Formula  Space group  System  Method  Remark  Photon energy at which absorption reaches 1 per μm [eV]
Zn2P2Se6  R-3  gap: HSE06, wavelength: 589, thickness: 500  r2SCAN+rVV10 with independent particles and HSE06's gap, where absorption reaches 1 per μm  by direct transitions alone, 0.51 eV above the indirect gap  2.73
Cs2KAlAs2  Ibam, no. 72  gap: HSE06, wavelength: 589, thickness: 500  r2SCAN+rVV10 with independent particles and HSE06's gap, where absorption reaches 1 per μm  -  1.98
elemental silicon (Si)  P6_122, no. 178  gap: HSE06, wavelength: 589, thickness: 500  r2SCAN with independent particles and HSE06's gap, where absorption reaches 1 per μm  by direct transitions alone, 0.68 eV above the indirect gap  2.76
monoclinic Dy2O3  C2/m  gap: HSE06, wavelength: 589, thickness: 500  PBE with independent particles and HSE06's gap, where absorption reaches 1 per μm  by direct transitions alone, 0.24 eV above the indirect gap  5.89
Ag2In2GeS6  Cc, no. 9  gap: G0W0, wavelength: 589, thickness: 500  r2SCAN+rVV10 with independent particles and G0W0's gap, where absorption reaches 1 per μm  -  2.44
zinc-blende cadmium(II) telluride  F-43m, no. 216  gap: HSE06, wavelength: 589, thickness: 500  r2SCAN+rVV10 with independent particles and HSE06's gap, where absorption reaches 1 per μm  -  1.61
AgPb2BS4  I-42m, no. 121  gap: HSE06, wavelength: 589, thickness: 500  r2SCAN+rVV10 with independent particles and HSE06's gap, where absorption reaches 1 per μm  -  0.63
Cs2CuVS4  Fddd, no. 70  gap: HSE06, wavelength: 589, thickness: 500  r2SCAN+rVV10 with independent particles and HSE06's gap, where absorption reaches 1 per μm  by direct transitions alone, 0.37 eV above the indirect gap  2.66
Ba2LaInSe5  Cmc2_1, no. 36  gap: HSE06, wavelength: 589, thickness: 500  r2SCAN+rVV10 with independent particles and HSE06's gap, where absorption reaches 1 per μm  -  2.06
orthorhombic caesium lead bromide  -  gap: HSE06, wavelength: 589, thickness: 500  r2SCAN+rVV10 with independent particles and HSE06's gap, where absorption reaches 1 per μm  by direct transitions alone, 0.15 eV above the indirect gap  4.13
Cs2LiAlSb2  Ibam, no. 72  gap: HSE06, wavelength: 589, thickness: 500  r2SCAN+rVV10 with independent particles and HSE06's gap, where absorption reaches 1 per μm  by direct transitions alone, 0.38 eV above the indirect gap  1.98
chromic arsenate (CrAsO4)  I4_1md, no. 109  gap: HSE06, wavelength: 589, thickness: 500  r2SCAN with independent particles and HSE06's gap, where absorption reaches 1 per μm  by direct transitions alone, 1.08 eV above the indirect gap  3.14
Cs2PtP2  Cmcm, no. 63  gap: HSE06, wavelength: 589, thickness: 500  r2SCAN+rVV10 with independent particles and HSE06's gap, where absorption reaches 1 per μm  by direct transitions alone, 0.48 eV above the indirect gap  1.98
RbAg2VS4  Ama2, no. 40  gap: HSE06, wavelength: 589, thickness: 500  r2SCAN+rVV10 with independent particles and HSE06's gap, where absorption reaches 1 per μm  by direct transitions alone, 0.21 eV above the indirect gap  2.11
elpasolite K2LiAlF6  -  gap: HSE06, wavelength: 150, thickness: 500  r2SCAN with independent particles and HSE06's gap, where absorption reaches 1 per μm  0.41 eV above the gap  10.63
RbZn4As3  P4/mmm  gap: HSE06, wavelength: 589, thickness: 500  r2SCAN with independent particles and HSE06's gap, where absorption reaches 1 per μm  -  1.73
SrEu2Cl6  P-3m1  gap: HSE06, wavelength: 589, thickness: 500  r2SCAN with independent particles and HSE06's gap, where absorption reaches 1 per μm  -  3.92
La3Cu3Sb4  I-43d, no. 220  gap: HSE06, wavelength: 589, thickness: 500  r2SCAN+rVV10 with independent particles and HSE06's gap, where absorption reaches 1 per μm  by direct transitions alone, 0.18 eV above the indirect gap  0.72
RbTlSbF5  Cm  gap: HSE06, wavelength: 589, thickness: 500  r2SCAN+rVV10 with independent particles and HSE06's gap, where absorption reaches 1 per μm  by direct transitions alone, 0.18 eV above the indirect gap  5.11
CaPt(CN)2  C2/m, no. 12  gap: HSE06, wavelength: 589, thickness: 500  r2SCAN with independent particles and HSE06's gap, where absorption reaches 1 per μm  -  1.27
KNaAg2(CO3)2  Cm  gap: HSE06, wavelength: 589, thickness: 500  r2SCAN with independent particles and HSE06's gap, where absorption reaches 1 per μm  by direct transitions alone, 0.07 eV above the indirect gap  2.98
RbBr3  I4/mcm  gap: HSE06, wavelength: 589, thickness: 500  r2SCAN+rVV10 with independent particles and HSE06's gap, where absorption reaches 1 per μm  -  2.98
Ba5SrO2(CO4)2  C2  gap: HSE06, wavelength: 589, thickness: 500  r2SCAN with independent particles and HSE06's gap, where absorption reaches 1 per μm  -  5.67
LuGaO3  P6_3/mmc, no. 194  gap: HSE06, wavelength: 589, thickness: 500  r2SCAN with independent particles and HSE06's gap, where absorption reaches 1 per μm  by direct transitions alone, 0.36 eV above the indirect gap  4.60
spinel magnesium indium selenide  -  gap: G0W0, wavelength: 480, thickness: 500  r2SCAN+rVV10 with independent particles and G0W0's gap, where absorption reaches 1 per μm  0.42 eV above the gap  2.50
Ba3GaSnH5  R3m, no. 160  gap: HSE06, wavelength: 589, thickness: 500  r2SCAN with independent particles and HSE06's gap, where absorption reaches 1 per μm  by direct transitions alone, 0.45 eV above the indirect gap  1.47
tetragonal CsAuI3 perovskite  I4/mmm, no. 139  gap: HSE06, wavelength: 589, thickness: 500  r2SCAN+rVV10 with independent particles and HSE06's gap, where absorption reaches 1 per μm  by direct transitions alone, 0.03 eV above the indirect gap  0.80
BaZnAsF  P4/nmm, no. 129  gap: G0W0, wavelength: 808, thickness: 500  r2SCAN with independent particles and G0W0's gap, where absorption reaches 1 per μm  1.56 eV above the gap  2.88
Cs2Hg3Te4  Pbcn, no. 60  gap: HSE06, wavelength: 589, thickness: 500  r2SCAN with independent particles and HSE06's gap, where absorption reaches 1 per μm  -  1.93
Cr3VO6  R3  gap: own, wavelength: 589, thickness: 500  r2SCAN+U with independent particles and r2SCAN+U's gap, where absorption reaches 1 per μm  -  1.39
Cs3AlO3  P2_1/c, no. 14  gap: G0W0, wavelength: 589, thickness: 500  r2SCAN with independent particles and G0W0's gap, where absorption reaches 1 per μm  0.51 eV above the gap  5.40
Ca5Mn4O10  C2, no. 5  gap: HSE06, wavelength: 589, thickness: 500  r2SCAN+U with independent particles and HSE06's gap, where absorption reaches 1 per μm  by direct transitions alone, 0.03 eV above the indirect gap  2.42